DFT results

TiN(111) capped by 1 ML O in the next-layer N positions, with one in three O bearing H, reaction O-H* + Hf(MeCp)2Me(OMe) → O-Hf(MeCp)2(OMe)* + CH4 (Hf(MeCp)2Me(OMe) = methoxo(methyl)bis(methylcyclopentadienyl)hafnium), lateral cell area 1.62 nm², under 10 Pa of gas / transition-state theory on r2SCAN+rVV10 (remark: not checked against measurements) / Arrhenius activation energy of desorption of the gaseous product (250 °C) 0.13 eV / log10 of the prefactor of desorption of the gaseous product in s⁻¹ (250 °C) 13.0 / log10 of the rate constant of desorption of the gaseous product in s⁻¹ (250 °C) 11.8
methylated a-SiO2 (SiOCH model) with 2.8 Si-CH3 and 1.4 OH per nm², reaction O-H* + Mn(iPr-amd)2 → O-Mn(iPr-amd)* + HiPr-amd (Mn(iPr-amd)2 = bis(N,N'-diisopropylacetamidinato)manganese), lateral cell area 1.45 nm², under 10 Pa of gas / transition-state theory on rev-vdW-DF2//r2SCAN+rVV10 (remark: not checked against measurements; an upper limit; one patch of a glass that a learned potential made; the slab may have a lower form) / Arrhenius activation energy of desorption of the gaseous product (250 °C) 1.35 eV / log10 of the rate constant of desorption of the gaseous product in s⁻¹ (250 °C) 6.8
clean (111) facet of Cu, reaction C6H5S* + H2 → PhSH + H* at a full inhibitor layer of benzenethiol (bound by PhSH → C6H5S* + ½ H2; 5.4 per nm²), lateral cell area 1.48 nm², under 10 Pa of gas / transition-state theory on r2SCAN+rVV10 (remark: this method missed its lab check on layers' densities and losses; may be too slow, as its settled product isn't used) / Arrhenius activation energy of desorption of the gaseous product (250 °C) 0.79 eV / log10 of the prefactor of desorption of the gaseous product in s⁻¹ (250 °C) 17.5 / log10 of the rate constant of desorption of the gaseous product in s⁻¹ (250 °C) 9.9
aminated monoclinic HfO2(001), with 3.8 bridging NH2 and 3.8 bridging OH per nm², reaction O-H* + Ru(EtCp)2 → O-Ru(EtCp)* + EtCpH (Ru(EtCp)2 = bis(ethylcyclopentadienyl)ruthenium), 1.06 nm² cell, gas at 10 Pa / transition-state theory on r2SCAN+rVV10 (remark: not checked against measurements; the slab has a lower form) / Arrhenius activation energy of desorption of the gaseous product (250 °C) 0.84 eV / log10 of the prefactor of desorption of the gaseous product in s⁻¹ (250 °C) 18.5 / log10 of the rate constant of desorption of the gaseous product in s⁻¹ (250 °C) 10.4
wz-CoO(0001) with 5.7 bridging OH nm⁻², as a model of the native oxide on cobalt, reaction [C4H9O3P]H* + HfCl4 → [C4H9O3P]HfCl3* + HCl at a full inhibitor layer of butylphosphonic acid (bound by BuPO3H2 → PC4H10O3* + H*; 2.8 per nm²), lateral cell area 1.40 nm², under 10 Pa of gas / transition-state theory on optB88-vdW//r2SCAN+rVV10 (remark: not checked against measurements; a chelated product may be lower; the rate leaves out the wait in a deeper state, so may be far too fast; this method nearly closes the oxide's gap; with estimated vibrations) / Arrhenius activation energy of desorption of the gaseous product (250 °C) 0.46 eV / log10 of the rate constant of desorption of the gaseous product in s⁻¹ (250 °C) 11.5
amorphous Si3N4 with 4.3 NH2 and 4.3 NH per nm², reaction [C2H5S2]* + Ru(tmm)(CO)3 → [C2H5S2]Ru(tmm)(CO)2* + CO (Ru(tmm)(CO)3 = tricarbonyl(trimethylenemethane)ruthenium) at a full inhibitor layer of 1,2-ethanedithiol (bound by ethanedithiol + NH2* → C2H5S2* + NH3; 3.4 per nm²), 1.16 nm² cell, gas at 10 Pa / transition-state theory on ωB97M-V//r2SCAN+rVV10 (remark: not checked against measurements; its edge-sharing tetrahedra may be unusually reactive; one patch of a glass that a learned potential made; the reference layer relaxed to a lower form; the slab has a lower form; with estimated vibrations) / Arrhenius activation energy of desorption of the gaseous product (250 °C) 0.14 eV / log10 of the rate constant of desorption of the gaseous product in s⁻¹ (250 °C) 12.9
bare C54-phase TiSi2(001), reaction C4H9S* + H2O → BuSH + OH* at a full inhibitor layer of butanethiol (bound by BuSH → C4H9S* + H*; 5.1 per nm²), lateral cell area 1.57 nm², under 10 Pa of gas / transition-state theory on optB88-vdW//r2SCAN+rVV10 (remark: r2SCAN+rVV10 missed its lab check on layers' densities and losses; the slab has a lower form) / Arrhenius activation energy of desorption of the gaseous product (250 °C) 0.86 eV / log10 of the rate constant of desorption of the gaseous product in s⁻¹ (250 °C) 10.4
non-crystalline Ta2O5 with 4.7 surface OH groups per square nanometer, reaction [C4H10O3P]* + Ru(tmm)(CO)3 → [C4H10O3P]Ru(tmm)(CO)2* + CO (Ru(tmm)(CO)3 = tricarbonyl(trimethylenemethane)ruthenium) at a full inhibitor layer of butylphosphonic acid (bound by BuPO3H2 + OH* → PC4H10O3* + H2O; 4.7 per nm²), lateral cell area 1.27 nm², under 10 Pa of gas / transition-state theory on HSE06-D3(BJ)//r2SCAN+rVV10 (remark: not checked against measurements; one patch of a glass that a learned potential made; the separated products may be too high; the slab has a lower form; with estimated vibrations) / Arrhenius activation energy of desorption of the gaseous product (250 °C) 0.11 eV / log10 of the rate constant of desorption of the gaseous product in s⁻¹ (250 °C) 11.5
amorphous Al2O3 with 7.2 OH per nm², reaction [C2H5S2]* + MoCl5 → Cl* + [C2H5S2]MoCl4 at a full inhibitor layer of 1,2-ethanedithiol (bound by ethanedithiol + OH* → C2H5S2* + H2O; 2.7 per nm²), 1.11 nm² cell, gas at 10 Pa / transition-state theory on rev-vdW-DF2//r2SCAN+rVV10 (remark: not checked against measurements; one patch of a glass that a learned potential made; the separated products may be too high; the slab has a lower form; with estimated vibrations) / Arrhenius activation energy of desorption of the gaseous product (400 °C) 0.92 eV / log10 of the rate constant of desorption of the gaseous product in s⁻¹ (400 °C) 13.0
a-MoO3 with 4.1 OH/nm² (Mo native oxide model), reaction [C4H9O3P]H* + Hf(NMe2)4 → [C4H9O3P]Hf(NMe2)3* + HNMe2 (Hf(NMe2)4 = tetrakis(dimethylamido)hafnium) at a full inhibitor layer of butylphosphonic acid (bound by BuPO3H2 + OH* → PC4H10O3* + H2O; 3.4 per nm²), lateral cell area 1.46 nm², under 10 Pa of gas / transition-state theory on rev-vdW-DF2//r2SCAN+rVV10 (remark: not checked against measurements; a chelated product may be lower; an upper limit; its electronic state is in doubt; may be too low, as electrons probably enter the slab's coarsely sampled conduction band; one patch of a glass that a learned potential made; with estimated vibrations) / Arrhenius activation energy of desorption of the gaseous product (250 °C) 0.60 eV / log10 of the rate constant of desorption of the gaseous product in s⁻¹ (250 °C) 9.2
bare Mo(110), reaction C2H5* + H2 → C2H6 + H* at a full inhibitor layer of iodoethane (bound by EtI → C2H5* + I*; 2.6 per nm²), 1.54 nm² cell, gas at 10 Pa / transition-state theory on optB88-vdW//r2SCAN+rVV10 (remark: r2SCAN+rVV10 missed its lab check on layers' densities and losses) / Arrhenius activation energy of desorption of the gaseous product (250 °C) 0.26 eV / log10 of the rate constant of desorption of the gaseous product in s⁻¹ (250 °C) 11.0
amorphous WO3 slab with a surface OH density of 4.1 per nm², modeling the native oxide on tungsten, reaction O-H* + MoCl5 → O-MoCl4* + HCl at a full inhibitor layer of acetic acid (bound by AcOH + OH* → C2H3O2* + H2O; 3.4 per nm²), lateral cell area 1.46 nm², under 10 Pa of gas / transition-state theory on r2SCAN+rVV10 (remark: not checked against measurements; a product has no bond to the surface, and might desorb; a surface atom is drawn up, over an unknown barrier; may be too low, as electrons probably enter the slab's coarsely sampled conduction band; one patch of a glass that a learned potential made; with estimated vibrations) / Arrhenius activation energy of desorption of the gaseous product (400 °C) 0.27 eV / log10 of the prefactor of desorption of the gaseous product in s⁻¹ (400 °C) 14.7 / log10 of the rate constant of desorption of the gaseous product in s⁻¹ (400 °C) 12.7
amorphous TiO2 with 4.1 OH nm⁻² after the reaction O-H* + MoOCl4 → O-MoOCl3* + HCl, reaction MoOCl3* + H2 → MoHOCl2* + HCl, lateral cell area 1.46 nm², under 10 Pa of gas / transition-state theory on optB88-vdW//r2SCAN+rVV10 (remark: not checked against measurements; one patch of a glass that a learned potential made; with estimated vibrations) / Arrhenius activation energy of desorption of the gaseous product (250 °C) 0.31 eV / log10 of the rate constant of desorption of the gaseous product in s⁻¹ (250 °C) 11.1
hydroxylated ZrO2(-111) in the monoclinic phase, with 4.5 bridging OH/nm², reaction C2H5O* + H2O → EtOH + OH* at a full inhibitor layer of ethanol (bound by EtOH + OH* → C2H5O* + H2O; 4.5 per nm²), lateral cell area 1.33 nm², under 10 Pa of gas / transition-state theory on r2SCAN+rVV10 (remark: this method missed its lab check on layers' densities and losses; other bonds change too) / Arrhenius activation energy of desorption of the gaseous product (250 °C) 0.62 eV / log10 of the prefactor of desorption of the gaseous product in s⁻¹ (250 °C) 17.9 / log10 of the rate constant of desorption of the gaseous product in s⁻¹ (250 °C) 12.0
Si(110):H with one Si–H bond per top-layer atom, reaction Si-H* + MoCl5 → Si-MoCl4* + HCl, lateral cell area 1.25 nm², under 10 Pa of gas / transition-state theory on optB88-vdW//r2SCAN+rVV10 (remark: not checked against measurements) / Arrhenius activation energy of desorption of the gaseous product (250 °C) 0.14 eV / log10 of the rate constant of desorption of the gaseous product in s⁻¹ (250 °C) 12.4
(2×1)-reconstructed Si0.5Ge0.5(100) with each dimer atom capped by one H, reaction Ru(dmbd)(CO)3 → Ru(dmbd)(CO)2* + CO (Ru(dmbd)(CO)3 = tricarbonyl(2,3-dimethylbutadiene)ruthenium), lateral cell area 1.22 nm², under 10 Pa of gas / transition-state theory on optB88-vdW//r2SCAN+rVV10 (remark: not checked against measurements; one random arrangement of the alloy; with estimated vibrations) / Arrhenius activation energy of desorption of the gaseous product (250 °C) 0.11 eV / log10 of the rate constant of desorption of the gaseous product in s⁻¹ (250 °C) 11.4